Calculations on Pb2NbO2(SeO3)2Cl (P21) with HSE06 hybrid DFT yield a calculated band gap E_g of 3.61 eV. In experiments on Pb2NbO2(SeO3)2Cl (monoclinic), the band gap is 3.67 eV.
With r2SCANh, we obtain for orthorhombic PbFeO(BO3) (#62) an elastic modulus C33 of 120 GPa, an elastic modulus C44 of 72.7 GPa and an elastic modulus C66 of 49.5 GPa.